Simulation summary

r2SCAN+rVV10 gives BiIrTe (#14) a mean interband ε″ (800–2500 nm) of 7.0. r2SCAN meta-GGA gives Li2TlInS4 (#82) an electron DOS effective mass of 0.36 m0, a conduction-band effective DOS at 300 K of 5.3e+18 per cm³, an energy separation to the next conduction band of 1.85 eV, a mh* of 1.1 m0, a density of states effective mass of holes of 2.1 m0 and an effective density of states in the valence band at 300 K of 7.9e+19 per cm³. r2SCAN+rVV10 predicts that Ca10Bi3Sb3 (#189) has a magnitude of the Sb quadrupole coupling constant of 63.8 MHz and a frequency of the uppermost Sb NQR line of 17.2 MHz. r2SCAN meta-GGA gives BaYbSi4N7 (#186) a 3p orbital population per Si atom (occupied states) of 1.1, a centre of gravity of the occupied Si 3p states with respect to the top of the valence band of -4.94 eV, a 2p orbital population per N atom (occupied states) of 4.5 and a centre of gravity of the occupied N 2p states with respect to the top of the valence band of -3.29 eV. r2SCAN+U gives MgFeSiO4 (Pnma) a V/N of 10.7 Å^3/atom. r2SCAN+rVV10 gives C16H18Cu3N2O18P4 (#2) an elastic tensor component C44 of 24.9 GPa, an elastic tensor component C55 of 20.0 GPa, an elastic tensor component C66 of 28.8 GPa, an elastic tensor component C14 of -2.4 GPa, an elastic tensor component C15 of -7.8 GPa and an elastic tensor component C16 of 7.7 GPa. r2SCAN meta-GGA predicts that BaCaPdAu (R3m) has a mean Bader atomic volume of barium of 29.7 Å^3, a mean Bader atomic volume of calcium of 15.3 Å^3, a mean Bader atomic volume of palladium of 34.5 Å^3 and a mean Bader atomic volume of gold of 36.3 Å^3. r2SCAN+U predicts that RbMgNpBr6 (#163) has a computed Eg (direct) of 2.85 eV and a computed fundamental gap including spin–orbit effects of 2.67 eV. r2SCAN+U gives Rb3CaNp2O9 (P3m1) a NN Np–O separation of 1.96 Å, a NN Ca–O separation of 2.33 Å and a NN Rb–O separation of 3.02 Å. r2SCAN meta-GGA predicts that Sr2PtGa7 (#115) has a V/N of 20.4 Å^3/atom. r2SCAN+rVV10 predicts that BaCuGa (#2) has a principal component of the electric field gradient at the barium site of -4.61 ×10²¹ V/m², an electric field gradient asymmetry η at the barium nucleus of 0.83, a magnitude of the Ba quadrupole coupling constant of 26.3 MHz, a frequency of the uppermost Ba NQR line of 14.6 MHz, a principal component of the electric field gradient at the copper site of -3.46 ×10²¹ V/m² and an electric field gradient asymmetry η at the copper nucleus of 0.87. HSE06 hybrid DFT predicts that CsCo(SO4)2 (#2) has a computed Eg (direct) of 2.73 eV.